Calculated properties

Sc$_{0.7}$Hf$_{0.3}$O$_{1.41}$N$_{0.16}$/GaN interface; r²SCAN with hybrid band edges (remark: a learned potential made the glass; this method failed a lab check: barrier for electrons); CBO (Sc$_{0.7}$Hf$_{0.3}$O$_{1.41}$N$_{0.16}$ relative to GaN) 1.551 eV
interface between In (101) and ScB$_{2}$ (10$\bar{1}$1) (aluminium diboride type); r²SCAN+rVV10; W$_{sep}$ 1.79 J m⁻²; min(W$_{sep}$, 2γ_metal) 1.03 J m⁻²; wetting angle θ 0 °; interface spacing 2.26 Å
ScF$_{3}$ (110) covered by TaNi$_{2}$ (110); r²SCAN+rVV10 (remark: this method failed a lab check: work of separation); W$_{sep}$ 1.30 J m⁻²
interface between Al (111) and BeAl$_{2}$O$_{4}$ (100) (olivine type); r²SCAN+rVV10; interface spacing 2.02 Å
cubic CdSe (110) covered by LaLuO$_{3}$ (001); r²SCAN+rVV10; W$_{sep}$ 1.15 J m⁻²; shortest nearest-neighbour distance across the interface 2.17 Å; interfacial dipole -1.19 eV
NiAs on InAs(110); r2SCAN; interfacial energy 0.80 J m⁻²
SiO$_{2}$ (001) [I$\bar{4}$2d] covered by W$_{5}$Si$_{3}$ (100); r²SCAN+rVV10 (remark: this method failed a lab check: work of separation); W$_{sep}$ 1.00 J m⁻²
P (010) covered by Ag$_{3}$Sn (021); r²SCAN+rVV10; shortest nearest-neighbour distance across the interface 2.64 Å; interfacial dipole -0.09 eV
Mo/AlP (110) stack; r²SCAN with HSE06 band edges (remark: this method failed a lab check: a barrier's change between two contacts on one III–V crystal; this method failed a lab check: a barrier's change between two nitrides or other such compounds on Si or Ge); n-SBH 0.55 eV; p-SBH 1.71 eV
Dy on GaP(110); r²SCAN with HSE06 band edges (remark: this method failed a lab check: a barrier's change between two contacts on one III–V crystal; this method failed a lab check: a barrier's change between two nitrides or other such compounds on Si or Ge; 4f levels left out); n-SBH 1.29 eV; p-SBH 0.95 eV
Fm-3m Au(100) on P4/nmm CaHI(001); r²SCAN+rVV10; shortest nearest-neighbour distance across the interface 3.10 Å; interfacial dipole 0.89 eV
Ta$_{0.6}$Ti$_{0.4}$O$_{2.3}$/Si interface; r2SCAN (remark: a learned potential made the glass; this method failed its lab check); insulator mass density ρ 5.520 g/cc; relative permittivity of the insulating film at optical frequencies 4.055
Cmce Ga(001) on P4/nmm WO3(001); r²SCAN+rVV10; shortest nearest-neighbour distance across the interface 1.94 Å; interfacial dipole -1.91 eV
Sb_Si at the TiSi(001)/Si(111) interface, 0.49×10¹⁴ cm⁻²; r2SCAN (remark: the Fermi level reaches a band edge; an idealized interface; this method failed its lab check); Schottky barrier height change for electrons relative to the clean interface -0.09 eV
Ga$_{2}$AsP (100) [zincblende (110)] covered by ScPt (110); r²SCAN+rVV10 (remark: this method failed a lab check: work of separation); W$_{sep}$ 2.02 J m⁻²
Ga in place of Si at the interface of PtSi(110) on Si(111), 1.3×10¹⁴ per cm²; HSE06 (remark: an idealized interface; the same calculation in r2SCAN failed its lab check); interfacial segregation energy (Si bulk reference) -1.48 eV; impurity segregation energy (interface minus bulk PtSi) -0.12 eV; impurity energy in bulk PtSi relative to bulk silicon -1.36 eV; Schottky barrier height change for electrons relative to the clean interface 0.09 eV
InGaP (In content 18.75%)/GaAs heterojunction on GaAs(110); HSE06 + spin-orbit coupling; CBO (GaAs relative to In$_{0.1875}$Ga$_{0.8125}$P) -0.222 eV; VBO (In$_{0.1875}$Ga$_{0.8125}$P relative to GaAs) -0.384 eV; theoretical energy gap of In$_{0.1875}$Ga$_{0.8125}$P 1.911 eV; theoretical energy gap of GaAs 1.304 eV
Ti$_{0.7}$Y$_{0.3}$O$_{1.85}$/GaN interface; r²SCAN with hybrid band edges (remark: a learned potential made the glass; this method failed a lab check: barrier for electrons); CBO (Ti$_{0.7}$Y$_{0.3}$O$_{1.85}$ relative to GaN) 0.852 eV
Ce(111) on Ta2O5(100) (B-type pentoxide structure); r²SCAN+rVV10 (remark: this method failed its lab check); W$_{sep}$ 2.24 J m⁻²; min(W$_{sep}$, 2γ_metal) 2.24 J m⁻²; wetting angle θ 56 °
interface between Y and ZrO$_{2}$; r2SCAN (remark: a learned potential made the glass); work function of the separated electrode 3.136 eV
SrCaSi (001) covered by Ta$_{2}$N (10$\bar{1}$0); r²SCAN+rVV10; shortest nearest-neighbour distance across the interface 2.49 Å; interfacial dipole 1.79 eV
Sc$_{5}$Si$_{3}$/Si (111) stack, with interfacial P; r2SCAN; interfacial energy 0.01 J m⁻²
Ru(0001) on ZnF2(110) (rutile structure); r²SCAN+rVV10; interface spacing 2.00 Å
BaSb$_{2}$O$_{6}$ (11$\bar{2}$0) covered by SnO$_{2}$ (101); r²SCAN+rVV10; W$_{sep}$ 1.38 J m⁻²; shortest nearest-neighbour distance across the interface 2.04 Å; interfacial dipole 1.30 eV
interface between Cu (111) and BaO-terminated BaZrO$_{3}$ (001) (cubic perovskite type); r²SCAN+rVV10 with HSE06 band edges; n-SBH 1.69 eV
Ir(001) on LaScO3(100) (orthorhombic perovskite structure); r²SCAN+rVV10; interface spacing 1.58 Å
HfSi$_{2}$ (001) covered by Lu (10$\bar{1}$0); r²SCAN+rVV10; W$_{sep}$ 2.75 J m⁻²; shortest nearest-neighbour distance across the interface 2.66 Å; junction contact potential -0.82 eV
InGaP$_{2}$ (100) [zincblende (110)]/CuInS$_{2}$ (110) heterointerface; r²SCAN+rVV10 with HSE06 band edges (remark: not checked against measurements); VBO (InGaP$_{2}$ relative to CuInS$_{2}$) 0.17 eV; CBO (InGaP$_{2}$ relative to CuInS$_{2}$) 0.77 eV
Fe (110) covered by La$_{2}$SiO$_{5}$ (100); r²SCAN+rVV10 (remark: an idealized interface; this method failed its lab check); inverse interface capacitance (electronic and ionic response) -1.1 m²/F; relaxed-ion interfacial contribution to the equivalent oxide thickness -0.4 Å
In0.4375Al0.3125Ga0.25As/GaAs0.5625Sb0.4375 on InP(001); HSE06 + spin-orbit coupling; CBO (GaAs$_{0.5625}$Sb$_{0.4375}$ relative to In$_{0.4375}$Al$_{0.3125}$Ga$_{0.25}$As) 0.117 eV; VBO (In$_{0.4375}$Al$_{0.3125}$Ga$_{0.25}$As relative to GaAs$_{0.5625}$Sb$_{0.4375}$) -0.520 eV; theoretical energy gap of In$_{0.4375}$Al$_{0.3125}$Ga$_{0.25}$As 1.094 eV; theoretical energy gap of GaAs$_{0.5625}$Sb$_{0.4375}$ 0.690 eV
Fm-3m CoSi2(110) on Ia-3 Lu2O3(110); r²SCAN+rVV10 (remark: this method failed a lab check: work of separation); W$_{sep}$ 1.57 J m⁻²
MoTeSe/PtSSe bilayer; r²SCAN+rVV10 with HSE06 band edges (remark: this method failed a lab check: barrier for holes); VBO (PtSSe relative to MoTeSe) -0.264 eV